First-principles data

Ta2Ru5Al3 in P-1, neutral Ru vacancy (site 2 of 3), 30-atom cell, from the pure elements
functional: SG4
remark: doubtful: it includes the strain energy of another functional's geometry
formation energy: 2.73 eV